1. (110) surface of tungsten with a 2×1 superstructure of oxygen in threefold hollows at half-monolayer coverage, surface O atom (bonded to 3 W, and to Mo of the adsorbate; 0.1 Å above the adsorbate-free surface's top heavy atom) beside reacted Mo(CO)6 (split into C5MoO5 (on O) and CO (on W)), 0.88 nm⁻² coverage: RPBE ΔSCF on r2SCAN+rVV10 geometries (remark: its lab check passed, but had no case like this; other products may be lower) core-level O 1s binding energy (from the Fermi level, calibrated to one measured line) 531.09 eV
2. MoSi2 (space group I4/mmm), free-standing 1.19 nm thick (101) film, 12 atomic layers, both faces Si-terminated and cut 0.99 Å above the next Mo layer, with 7.4 O atoms/nm² adsorbed in an ordered layer on the top face: r2SCAN height of O above the film's highest atom 0.81 Å, shortest distance from adsorbed O to Si 1.61 Å
3. In-Zn-O in the amorphous phase (In:Zn at. ratio 2:1), O atom (bonded to 2 In and 2 Zn; 2.97 Å from the defect) at interstitial H (charge -1; as H on metal; nearest metals In at 1.8 Å, Zn at 2.2 Å, Zn at 2.5 Å, In at 2.7 Å and In at 3.0 Å): LAK on r2SCAN geometries (remark: such values missed their lab check; a learned potential made the glass; usually not the lowest form at this charge; includes a lasting rearrangement of the glass) quadrupole coupling C_Q of ¹⁷O 1.15 MHz
4. FLi (210) (space group Fm-3m), 16.1 Å thick slab, relaxed (1×1) surface cell, cleaved between planes 0.89 Å apart, both surfaces terminated by Li and F: r2SCAN (remark: may be a surface state) depth of the highest filled level below the vacuum level 8.12 eV
5. Ga-Zn-O in the amorphous phase (Ga:Zn at. ratio 2:1), O atom (neighbours Ga at 1.89 Å (which has 5 O), Ga at 1.90 Å (4 O), Zn at 2.02 Å (4 O), Zn at 2.09 Å (4 O); 3.89 Å from the defect) at an O vacancy (charge +2; the missing O was bonded to 2 Ga and 2 Zn; nearest metals Ga at 2.1 Å, Ga at 2.3 Å, Zn at 2.4 Å, Zn at 2.7 Å and Ga at 3.6 Å), 1 eV broadening applied, energy calibrant: measured ZnO peak: r2SCAN with half a core hole (remark: not checked against measurements; a learned potential made the glass) peak cross-section of the O K-edge absorption (1st of 2 peaks) 1.09 Mb, peak cross-section of the O K-edge absorption (2nd of 2 peaks) 1.39 Mb
6. trifluoroacetylacetone (enol) adsorbed on bare monoclinic HfO2(-111), coverage 0.76 per nm², reacted: split into C5H4O2F3 (on Hf) and H (on O), 1 O-H bond opened: r2SCAN+rVV10 (remark: not checked against measurements; other products may be lower) reactive adsorption energy from the gas (negative if exothermic) -3.08 eV
7. Ga(OH)2(H2O)-PH2 + H2O2 reaction in water (Ga–P bond oxidation, cluster model of GaP), microsolvated by 6 additional H2O, c(etchant) = 1 mol/L, oxidation in multiple steps: LC-ωPBE-D3(BJ)/SMD//B3LYP-D4 (remark: this method missed its lab check; the change with temperature is unreliable; the metal has fewer neighbors than in many solids, so may react far more easily than its film; the metal may hold too few waters; ωB97M-V's barriers on metals are below measured ones) log10 of the Eyring rate per bond in s⁻¹ (80 °C, 1 mol/L of etchant) -5.0
8. α-cristobalite SiO2(101) with 4.9 OCH3 per nm², etch step (*O)3Si(OCH3) + HF(g) + NH3(g) → (*O)2SiF(OCH3) + *OH + NH3(g) (HF breaking the Si-O back bond, with NH3 as the proton's relay), 1.63 nm² cell: rev-vdW-DF2//r2SCAN+rVV10 (remark: not checked against measurements; a better way to the gas may need less) desorption energy of the gaseous product 0.56 eV